Simulation summary

Al (aluminum) in Fm-3m, S randomly substituted for Al, c = 2.9/100 per lattice site, no phonons, direction-averaged
functional: r2SCAN + Kubo-Greenwood on PBEsol geometries
remark: many defects may have changed form on relaxing
ρ0: 12.3 μΩ-cm
ratio of residual resistivity ρ0 to defect content: 4.3 μΩ cm per % of sites

amorphous indium-zinc oxide (2:1 In:Zn), interstitial H (charge 0; as H on metal; nearest metals Zn at 1.8 Å, Zn at 1.9 Å, Zn at 2.4 Å, In at 2.6 Å and In at 2.9 Å)
functional: HSE06
remark: not checked against measurements; a learned potential made the glass; the structure isn't a minimum in HSE06
negative-U indicator E(q) − [E(q+1) + E(q−1)]/2, positive if this form is never stable, counting only the hydride at -1: 2.13 eV

H interstitial in amorphous In-Ga-O (In:Ga = 1:2), 180-atom cell, configuration 8
functional: HSE06 (relaxed in HSE06) + transition-state theory with r2SCAN prefactors
remark: a learned potential made the glass; the activation energy is too high, to judge by measurements
log10 diffusion coefficient (cm²/s) of the defect with charge +1 at T = 100 °C: -22.1
log10 diffusion coefficient (cm²/s) of the defect with charge +1 at T = 200 °C: -17.6
log10 diffusion coefficient (cm²/s) of the defect with charge +1 at T = 300 °C: -14.7
log10 diffusion coefficient (cm²/s) of the defect with charge +1 at T = 400 °C: -12.7

N(CH3)2* → CH3NCH2* + H* on O-precovered, Si-terminated Mo3Si(110) (11.8 O/nm²), lateral cell area: 1.35 nm²
functional: rev-vdW-DF2
remark: the layer has a lower arrangement that the search missed; the surface itself rearranges
r(C···H) of the scissile bond in the transition structure: 1.79 angstrom
magnitude of the TS imaginary frequency with the slab atoms held fixed: 179 cm⁻¹
Bader charge on the adsorbate in the transition state (net): -0.63 e
zero-point energy contribution to the forward activation barrier: -0.14 eV